First-principles data

| Formula | Symmetry | Functional | Result |
|---|---|---|---|
| CuGe | P6₃/mmc | DFT-r2SCAN | temperature coefficient of resistance (TCR) at 300 K 0.35 % per K; 77 K resistivity 2.0 micro-ohm cm; 8 nm wire resistivity at 300 K along the best of three axes 19 micro-ohm cm; current-weighted electron mean free path at 300 K 8.2 nm; Drude relaxation time at 300 K 6.6 fs; κ_e (Wiedemann–Franz, 300 K) 74 W/m-K |
| TiMo4 | R-3m | DFT-r2SCAN | temperature coefficient of resistance (TCR) at 300 K 0.39 % per K; 77 K resistivity 0.79 micro-ohm cm; 8 nm wire resistivity at 300 K along the best of three axes 17 micro-ohm cm; current-weighted electron mean free path at 300 K 15 nm; Drude relaxation time at 300 K 20 fs; κ_e (Wiedemann–Franz, 300 K) 97 W/m-K |
| NiRh4Zn5 | P4/mmm | DFT-r2SCAN | temperature coefficient of resistance (TCR) at 300 K 0.36 % per K; 77 K resistivity 0.99 micro-ohm cm; 8 nm wire resistivity at 300 K along the best of three axes 15 micro-ohm cm; current-weighted electron mean free path at 300 K 18 nm; Drude relaxation time at 300 K 24 fs; κ_e (Wiedemann–Franz, 300 K) 130 W/m-K |
| rhombohedral Ni₃S₂ | - | DFT-r2SCAN | temperature coefficient of resistance (TCR) at 300 K 0.40 % per K; 77 K resistivity 1.7 micro-ohm cm; 8 nm wire resistivity at 300 K along the best of three axes 35 micro-ohm cm; current-weighted electron mean free path at 300 K 11 nm; Drude relaxation time at 300 K 27 fs; κ_e (Wiedemann–Franz, 300 K) 40 W/m-K |
| ZnPdIrCa₂ | Imm2 | PBEsol with spin–orbit coupling | temperature coefficient of resistance (TCR) at 300 K 0.35 % per K; 77 K resistivity 2.9 micro-ohm cm; 8 nm wire resistivity at 300 K along the best of three axes 28 micro-ohm cm; current-weighted electron mean free path at 300 K 13 nm; Drude relaxation time at 300 K 20 fs; κ_e (Wiedemann–Franz, 300 K) 48 W/m-K |
| InZn₂Rh₄Hf | P4/mmm | PBEsol with spin–orbit coupling | temperature coefficient of resistance (TCR) at 300 K 0.36 % per K; 77 K resistivity 1.4 micro-ohm cm; 8 nm wire resistivity at 300 K along the best of three axes 22 micro-ohm cm; current-weighted electron mean free path at 300 K 36 nm; Drude relaxation time at 300 K 48 fs; κ_e (Wiedemann–Franz, 300 K) 89 W/m-K |
| Zn₄MnHf₅ | P4/mmm | PBEsol with spin–orbit coupling | temperature coefficient of resistance (TCR) at 300 K 0.36 % per K; 77 K resistivity 6.9 micro-ohm cm; 8 nm wire resistivity at 300 K along the best of three axes 61 micro-ohm cm; current-weighted electron mean free path at 300 K 9.7 nm; Drude relaxation time at 300 K 25 fs; κ_e (Wiedemann–Franz, 300 K) 18 W/m-K |
| NiNbAs | Pnma | DFT-r2SCAN | temperature coefficient of resistance (TCR) at 300 K 0.36 % per K; 77 K resistivity 4.8 micro-ohm cm; 8 nm wire resistivity at 300 K along the best of three axes 72 micro-ohm cm; current-weighted electron mean free path at 300 K 16 nm; Drude relaxation time at 300 K 37 fs; κ_e (Wiedemann–Franz, 300 K) 23 W/m-K |
| Mo₆WV | P4/mmm | DFT-r2SCAN | temperature coefficient of resistance (TCR) at 300 K 0.39 % per K; 77 K resistivity 0.64 micro-ohm cm; 8 nm wire resistivity at 300 K along the best of three axes 17 micro-ohm cm; current-weighted electron mean free path at 300 K 14 nm; Drude relaxation time at 300 K 15 fs; κ_e (Wiedemann–Franz, 300 K) 110 W/m-K |
| Pd₂BaSi₂ | Cmcm | DFT-r2SCAN | temperature coefficient of resistance (TCR) at 300 K 0.36 % per K; 77 K resistivity 5.0 micro-ohm cm; 8 nm wire resistivity at 300 K along the best of three axes 42 micro-ohm cm; current-weighted electron mean free path at 300 K 9.2 nm; Drude relaxation time at 300 K 14 fs; κ_e (Wiedemann–Franz, 300 K) 24 W/m-K |
| CuZrGe | Pnma | DFT-r2SCAN | temperature coefficient of resistance (TCR) at 300 K 0.36 % per K; 77 K resistivity 5.1 micro-ohm cm; 8 nm wire resistivity at 300 K along the best of three axes 37 micro-ohm cm; current-weighted electron mean free path at 300 K 6.0 nm; Drude relaxation time at 300 K 14 fs; κ_e (Wiedemann–Franz, 300 K) 21 W/m-K |
| InHf₃ | Pm3̄m | DFT-r2SCAN | temperature coefficient of resistance (TCR) at 300 K 0.35 % per K; 77 K resistivity 6.6 micro-ohm cm; 8 nm wire resistivity at 300 K along the best of three axes 52 micro-ohm cm; current-weighted electron mean free path at 300 K 4.6 nm; Drude relaxation time at 300 K 11 fs; κ_e (Wiedemann–Franz, 300 K) 21 W/m-K |
| Mg₂Yb | P6₃/mmc | DFT-r2SCAN | temperature coefficient of resistance (TCR) at 300 K 0.36 % per K; 77 K resistivity 2.2 micro-ohm cm; current-weighted electron mean free path at 300 K 13 nm; Drude relaxation time at 300 K 28 fs; κ_e (Wiedemann–Franz, 300 K) 57 W/m-K; ħω_p 3.7 eV |
| Rh₈Sr₃B₆ | Fmmm | DFT-r2SCAN | temperature coefficient of resistance (TCR) at 300 K 0.42 % per K; 77 K resistivity 2.7 micro-ohm cm; 8 nm wire resistivity at 300 K along the best of three axes 43 micro-ohm cm; current-weighted electron mean free path at 300 K 11 nm; Drude relaxation time at 300 K 19 fs; κ_e (Wiedemann–Franz, 300 K) 31 W/m-K |
| PdBaSb₂ | Cmcm | PBEsol with spin–orbit coupling | temperature coefficient of resistance (TCR) at 300 K 0.34 % per K; 77 K resistivity 8.4 micro-ohm cm; 8 nm wire resistivity at 300 K along the best of three axes 40 micro-ohm cm; current-weighted electron mean free path at 300 K 7.4 nm; Drude relaxation time at 300 K 11 fs; κ_e (Wiedemann–Franz, 300 K) 19 W/m-K |
| CoDyC₂ | Amm2 | DFT-r2SCAN | temperature coefficient of resistance (TCR) at 300 K 0.45 % per K; 77 K resistivity 5.0 micro-ohm cm; 8 nm wire resistivity at 300 K along the best of three axes 70 micro-ohm cm; current-weighted electron mean free path at 300 K 5.5 nm; Drude relaxation time at 300 K 19 fs; κ_e (Wiedemann–Franz, 300 K) 13 W/m-K |
| In₂Ti₂N | R3̄m | DFT-r2SCAN | temperature coefficient of resistance (TCR) at 300 K 0.40 % per K; 77 K resistivity 3.9 micro-ohm cm; 8 nm wire resistivity at 300 K along the best of three axes 45 micro-ohm cm; current-weighted electron mean free path at 300 K 7.2 nm; Drude relaxation time at 300 K 9.9 fs; κ_e (Wiedemann–Franz, 300 K) 21 W/m-K |
| Al₂Ni₆Dy₃ | Im3̄m | DFT-r2SCAN | temperature coefficient of resistance (TCR) at 300 K 0.37 % per K; 77 K resistivity 10 micro-ohm cm; 8 nm wire resistivity at 300 K along the best of three axes 100 micro-ohm cm; current-weighted electron mean free path at 300 K 4.6 nm; Drude relaxation time at 300 K 15 fs; κ_e (Wiedemann–Franz, 300 K) 10 W/m-K |
| L21 Zn₂AuAg | - | DFT-r2SCAN | temperature coefficient of resistance (TCR) at 300 K 0.34 % per K; 77 K resistivity 1.5 micro-ohm cm; 8 nm wire resistivity at 300 K along the best of three axes 17 micro-ohm cm; current-weighted electron mean free path at 300 K 14 nm; Drude relaxation time at 300 K 8.6 fs; κ_e (Wiedemann–Franz, 300 K) 110 W/m-K |
| Mo₂Zr₂C₃ | C2/m | DFT-r2SCAN | temperature coefficient of resistance (TCR) at 300 K 0.43 % per K; 77 K resistivity 3.3 micro-ohm cm; 8 nm wire resistivity at 300 K along the best of three axes 49 micro-ohm cm; current-weighted electron mean free path at 300 K 5.2 nm; Drude relaxation time at 300 K 9.6 fs; κ_e (Wiedemann–Franz, 300 K) 23 W/m-K |
| Zr₅Sc₃N₈ | R3̄m | DFT-r2SCAN | temperature coefficient of resistance (TCR) at 300 K 0.46 % per K; 77 K resistivity 1.1 micro-ohm cm; 8 nm wire resistivity at 300 K along the best of three axes 29 micro-ohm cm; current-weighted electron mean free path at 300 K 6.3 nm; Drude relaxation time at 300 K 6.9 fs; κ_e (Wiedemann–Franz, 300 K) 45 W/m-K |
| Heusler AlZrCu₂ | - | DFT-r2SCAN | temperature coefficient of resistance (TCR) at 300 K 0.35 % per K; 77 K resistivity 3.1 micro-ohm cm; 8 nm wire resistivity at 300 K along the best of three axes 27 micro-ohm cm; current-weighted electron mean free path at 300 K 7.5 nm; Drude relaxation time at 300 K 9.7 fs; κ_e (Wiedemann–Franz, 300 K) 44 W/m-K |
| OsDyB₂ | Pnma | DFT-r2SCAN | temperature coefficient of resistance (TCR) at 300 K 0.42 % per K; 77 K resistivity 22 micro-ohm cm; 8 nm wire resistivity at 300 K along the best of three axes 160 micro-ohm cm; current-weighted electron mean free path at 300 K 2.3 nm; Drude relaxation time at 300 K 8.3 fs; κ_e (Wiedemann–Franz, 300 K) 4.5 W/m-K |
| Hf6Al2N | Fm-3m | DFT-r2SCAN | temperature coefficient of resistance (TCR) at 300 K 0.36 % per K; 77 K resistivity 42 micro-ohm cm; 8 nm wire resistivity at 300 K along the best of three axes 250 micro-ohm cm; current-weighted electron mean free path at 300 K 1.1 nm; Drude relaxation time at 300 K 4.0 fs; κ_e (Wiedemann–Franz, 300 K) 3.2 W/m-K |